DFT results

BLYP predicts that Mg2Ge2C2SeS [Fmm2, no. 42] (remark: doubtful: it includes the strain energy of another functional's geometry) has a ΔH_mix relative to MgGeCS (Pmm2) and MgGeCSe (Pmm2) of 2.435 meV per atom.